First-principles data

KLaRu$_2$O$_6$ (#121), biaxially strained by +1.5% in the (001) plane
functional: LDA
density of states within about 0.2 eV of the Fermi level: 0.827 states/eV per atom
spin polarisation near the Fermi level: -9.67 %
largest spin moment on one atom: 0.673 μB

CoPd$_2$NiGe$_4$ (#6)
functional: PBEsol
density of states within about 0.2 eV of the Fermi level: 0.312 states/eV per atom

HfFe$_2$ (#227)
functional: revPBE
density of states within about 0.2 eV of the Fermi level: 0.643 states/eV per atom
spin polarisation near the Fermi level: -0.07 %
largest spin moment on one atom: 2.010 μB

InBAsSb (Pmm2)
functional: PBE+D4
density of states within about 0.2 eV of the Fermi level: 0.468 states/eV per atom
mean Fermi velocity: 6.716 10⁵ m/s

Na$_3$Hg (#225)
functional: r2SCAN
density of states within about 0.2 eV of the Fermi level: 0.420 states/eV per atom
mean Fermi velocity: 8.115 10⁵ m/s

Mo$_2$Zr$_2$TiN$_5$ (#166)
functional: SCAN
remark: doubtful: the k-mesh, or the interpolation on it, may be too coarse
density of states within about 0.2 eV of the Fermi level: 0.481 states/eV per atom

PtAuNi$_2$Si$_2$ (#156)
functional: LDA
density of states within about 0.2 eV of the Fermi level: 0.360 states/eV per atom

Ta3NbC4 (C2/m)
functional: WC
density of states within about 0.2 eV of the Fermi level: 0.341 states/eV per atom

BeHg$_2$Zn (#4)
functional: PBE+D3
density of states within about 0.2 eV of the Fermi level: 0.273 states/eV per atom

TiSnSe$_4$, sheet
functional: PBEsol
density of states within about 0.2 eV of the Fermi level: 0.207 states/eV per atom

Mo$_3$CrCN$_3$ (#6), under 3 GPa pressure
functional: PBEsol
density of states within about 0.2 eV of the Fermi level: 0.513 states/eV per atom

NbMoN$_2$ (#164), biaxially strained by -1% in the (10-10) plane
functional: LAK
density of states within about 0.2 eV of the Fermi level: 0.372 states/eV per atom
mean Fermi velocity: 6.240 10⁵ m/s

Ba$_2$TiVS$_6$ (#164)
functional: SCAN
remark: doubtful
density of states within about 0.2 eV of the Fermi level: 0.207 states/eV per atom

Mn$_3$Fe$_3$GaGe (#99), +2.25% biaxial (001) strain at constant perpendicular cell length
functional: r2SCAN
density of states within about 0.2 eV of the Fermi level: 0.716 states/eV per atom
spin polarisation near the Fermi level: -74.83 %
largest spin moment on one atom: 3.069 μB

W$_2$N (#141)
functional: LDA
density of states within about 0.2 eV of the Fermi level: 0.583 states/eV per atom

TaZr3Si3Ge (Pm)
functional: PBEsol
remark: doubtful: the cells may differ in a second way, such as a distortion that only some of them made, so their differences needn't come from the stated change
density of states within about 0.2 eV of the Fermi level: 0.397 states/eV per atom

HfMoSe3Te (P3m1, #156)
functional: PBE
density of states within about 0.2 eV of the Fermi level: 0.348 states/eV per atom

cubic perovskite BaNbO3 (Pm-3m)
functional: PBE
density of states within about 0.2 eV of the Fermi level: 0.258 states/eV per atom

WMoS6 (Amm2), +4.5% biaxial strain in the (001) plane, other dimensions held
functional: r2SCAN
remark: doubtful
density of states within about 0.2 eV of the Fermi level: 0.246 states/eV per atom

VNbCB (#160), +1% [0001] uniaxial strain
functional: PBE
density of states within about 0.2 eV of the Fermi level: 0.492 states/eV per atom
mean Fermi velocity: 3.599 10⁵ m/s
energy relative to the unstrained cell: 0.937 meV/atom
uniaxial stress, positive in tension: 3.309 GPa

RuRhCo (#44)
functional: PBE
density of states within about 0.2 eV of the Fermi level: 1.242 states/eV per atom
mean Fermi velocity: 3.391 10⁵ m/s
spin polarisation near the Fermi level: -18.74 %
largest spin moment on one atom: 0.970 μB

HfNi2Sb (P63/mmc), +1.5% biaxial strain in the (11-20) plane
functional: PBE
density of states within about 0.2 eV of the Fermi level: 0.679 states/eV per atom
energy relative to the unstrained cell: 4.127 meV/atom
mean in-plane stress, positive in tension: 2.743 GPa

Zr$_2$PbO$_3$ (#187), under 9 GPa pressure
functional: PW91
density of states within about 0.2 eV of the Fermi level: 0.516 states/eV per atom

AuCu3-type ScIn$_3$ (#221)
functional: rSCAN
density of states within about 0.2 eV of the Fermi level: 0.488 states/eV per atom

TiMoCo$_2$ (#65)
functional: PBE
density of states within about 0.2 eV of the Fermi level: 1.045 states/eV per atom
mean Fermi velocity: 3.387 10⁵ m/s

BaCuTiO4 (I4mm)
functional: PBEsol
density of states within about 0.2 eV of the Fermi level: 0.092 states/eV per atom

ZnSnN$_2$ (#187)
functional: PBE+D3
density of states within about 0.2 eV of the Fermi level: 0.207 states/eV per atom
mean Fermi velocity: 2.823 10⁵ m/s

AgCuNiSn (#216), +1.5% biaxial (001) strain at constant perpendicular cell length
functional: PBE
density of states within about 0.2 eV of the Fermi level: 0.434 states/eV per atom
mean Fermi velocity: 7.728 10⁵ m/s
energy relative to the unstrained cell: 3.635 meV/atom

CuFeOTe (#156)
functional: revPBE
remark: not the ground state
density of states within about 0.2 eV of the Fermi level: 0.736 states/eV per atom
mean Fermi velocity: 2.725 10⁵ m/s
spin polarisation near the Fermi level: -61.08 %
largest spin moment on one atom: 3.446 μB

Nb$_3$VN$_4$ (#221)
functional: WC
density of states within about 0.2 eV of the Fermi level: 0.573 states/eV per atom
largest spin moment on one atom: 1.143 μB

ε-Ti$_2$N (#136)
functional: revPBE+SOC
density of states within about 0.2 eV of the Fermi level: 0.475 states/eV per atom

CuO (#131)
functional: PBE+U
density of states within about 0.2 eV of the Fermi level: 0.524 states/eV per atom
mean Fermi velocity: 3.220 10⁵ m/s